DFT results

Crystal	Space group	System	Method	Remark	Result
rhombohedral BiAlO₃	-	biaxial ε_∥ = +1%, (101̄0) plane	MACE-MPA-0 (machine-learned potential)	-	energy relative to the unstrained structure 1.349 meV atom⁻¹; average in-plane stress (tensile positive) 1.818 GPa
Sn₄Si₃Ge	P3m1	ε_biax = +1.5% in the (0001) plane, all other strains zero	PET-OMAD-S (machine-learned potential)	-	energy relative to the unstrained structure 4.959 meV atom⁻¹; average in-plane stress (tensile positive) 1.869 GPa
In₄AsPSb₂	I4̄	applied [001]–[110] shear of +2.25%	GGA-PBEsol	-	energy relative to the unstrained structure 1.515 meV atom⁻¹; shearing stress (τ) 0.719 GPa
SrMg₂Ir₄Si₄	I4̄2m	-2% uniaxial deformation along [100]	PET-MAD-S 1.6 (machine-learned potential)	-	energy relative to the unstrained structure 4.478 meV atom⁻¹; uniaxial normal stress (compression negative) -3.932 GPa
NaFeF₃	Cmcm	+1% uniaxial deformation along [010]	SevenNet-0 (machine-learned potential)	doubtful: it relaxed to a cell whose proportions differ from the given one's by over 8%	energy relative to the unstrained structure 0.207 meV atom⁻¹; uniaxial normal stress (compression negative) 0.535 GPa
Ba₃Ta₂CrO₉	P3̄m1	+2% uniaxial deformation along [0001], cell otherwise fixed	MACE-MPA-0 (machine-learned potential)	-	energy relative to the unstrained structure 2.456 meV atom⁻¹; uniaxial normal stress (compression negative) 2.789 GPa
InSc₂Al₄N₇	R3m	biaxial ε_∥ = -1%, (0001) plane	PET-MAD-S 1.6 (machine-learned potential)	-	energy relative to the unstrained structure 2.950 meV atom⁻¹; average in-plane stress (tensile positive) -3.889 GPa
MgAl10O16	R3m	-1.6% uniaxial strain along [1-100]	GGA-PBEsol	-	energy relative to the unstrained structure 2.439 meV atom⁻¹; uniaxial normal stress (compression negative) -4.940 GPa